Computed values

polar orthorhombic (Pca21) Hf0.5Zr0.5O2 with Sc on 6.25% of the cation sites and compensating vacancies on 1.56% of the O sites, (001) film at -2% biaxial strain, one quasi-random Hf15Zr15Sc2O63 cell, uniform polarization reversal through the tetragonal structure by GGA-PBEsol (remark: the same calculation in r2SCAN+rVV10 missed its lab check; real films switch at far lower fields) -> Ec,int from the path's maximum slope, forward direction 11.0 MV/cm, theoretical intrinsic coercivity from the steepest slope of the polarization-reversal path, backward 10.6 MV/cm
wurtzite AlN with Sc on 16.7% of the cation sites, with the dopants confined to every second basal plane, stress-free, Al40Sc8N48 cell, uniform polarization reversal through the layered hexagonal structure by r2SCAN meta-GGA (remark: the same calculation in r2SCAN+rVV10 missed its lab check; real films switch at far lower fields) -> Ec,int from the path's maximum slope, forward direction 24.3 MV/cm, theoretical intrinsic coercivity from the steepest slope of the polarization-reversal path, backward 24.1 MV/cm